With DFT (PBEsol), we obtain for In₃ZnSe₃S in Pm-3m (remark: doubtful: the cell and its end members may not have kept one structure) an energy of mixing from In4Se3S and Zn4Se3S in the Pm-3m structure of 3.225 meV/atom.

With DFT (PBEsol), we obtain for In₂Zn₂Se₃S in P4/mmm (remark: doubtful: the cell and its end members may not have kept one structure) an energy of mixing from In4Se3S and Zn4Se3S in the Pm-3m structure of 5.347 meV/atom.

Calculations on InZn₃Se₃S in P4/mmm with PET-OMat-S (machine-learned potential) (remark: doubtful: the cell and its end members may not have kept one structure) yield an energy of mixing from In4Se3S and Zn4Se3S in the Pm-3m structure of 1.598 meV/atom.